Calculated properties

Crystal, Space group, Method, Theoretical bandgap energy [eV]
monoclinic SrCa3Pd4Cu2Ge6, Cm, HSE06 hybrid DFT, 0.00
tetragonal ZrAgIn2, P4/mmm, MS-PBEl, 0.00